{"formula": "RuCo2NiAl4", "sg": "P4/mmm", "case": "neutral N interstitial, 32-atom cell", "xc": "HSE", "remark": "doubtful: the average over energy may be far from the value at the Fermi level itself, and can even change the other way", "mean density of states in a window of roughly ±0.4 eV centred on EF [states/eV per atom]": 0.257}
{"formula": "UNi₂Al₃", "sg": "Cmmm", "case": "Sc_U center, sublattice concentration 1/6", "xc": "SOGGA11", "remark": "doubtful: the cells may be in different spin or electronic states, so their differences needn't come from the stated change", "mean density of states in a window of roughly ±0.4 eV centred on EF [states/eV per atom]": 1.024, "largest on-site spin moment [Bohr magnetons]": 1.620}
{"formula": "Mg₂RuPt₉", "sg": "P4/mmm", "case": "Pd_Ru center, sublattice concentration 1/4", "xc": "HSE12s", "mean density of states in a window of roughly ±0.4 eV centred on EF [states/eV per atom]": 0.647}
{"formula": "BaMgAu₂Zn₂", "sg": "C2/m", "case": "neutral Oᵢ center, supercell of 24 atoms", "xc": "MS-B86bl", "mean density of states in a window of roughly ±0.4 eV centred on EF [states/eV per atom]": 0.364}
{"formula": "TiIrZn₂", "sg": "F4̄3m", "xc": "HISS", "mean density of states in a window of roughly ±0.4 eV centred on EF [states/eV per atom]": 0.505}
{"formula": "Hf₆C", "sg": "P3̄1m", "xc": "r²SCAN", "remark": "doubtful: the average over energy may be far from the value at the Fermi level itself, and can even change the other way", "mean density of states in a window of roughly ±0.4 eV centred on EF [states/eV per atom]": 0.698}
{"formula": "Pd₅CuSn₂", "sg": "Pbam", "case": "neutral Nᵢ center, supercell of 32 atoms", "xc": "GGA-PBEsol", "mean density of states in a window of roughly ±0.4 eV centred on EF [states/eV per atom]": 0.355}
{"formula": "LaYCo₂", "sg": "C2", "case": "Ir_Co center (site 1 of 2), sublattice concentration 1/14", "xc": "SCAN+rVV10", "mean density of states in a window of roughly ±0.4 eV centred on EF [states/eV per atom]": 1.073}